melt-quenched amorphous InGaZnO₄ (quench rate 3 K/ps), In atom (bonded to 5 O and 1 H; to 6 O without the defect; 1.93 Å from the defect) at an O vacancy holding one H (charge -1; as H on metal; the missing O was bonded to 2 In, 1 Ga and 1 Zn; nearest metals Zn at 1.7 Å, Ga at 1.7 Å, In at 2.0 Å, In at 2.3 Å and Zn at 3.2 Å) by HSE06 on r2SCAN geometries (remark: such values missed their lab check, which had only other elements; a learned potential made the glass; it may ionize in a larger cell; metals trap two of the electrons, and in HSE06 such forms are almost never as stable as charge +1) => ¹¹⁵In NQCC (C_Q) 199 MHz
amorphous-phase In₂O₃, In atom (with a share of the trapped electrons; neighbours O at 2.11, 2.11, 2.17 and 2.22 Å; nearest metal In at 3.11 Å; 1.99 Å from the defect) at an O vacancy (charge 0; the missing O was bonded to 4 In; nearest metals In at 2.0 Å, In at 2.0 Å, In at 2.4 Å, In at 2.7 Å and In at 4.0 Å) by LAK on r2SCAN geometries (remark: such values missed their lab check, which had only other elements; a learned potential made the glass; it may ionize in a larger cell; the sign means little, as η is near 1) => ¹¹⁵In NQCC (C_Q) 81 MHz, asymmetry parameter of the nuclear quadrupole interaction 0.96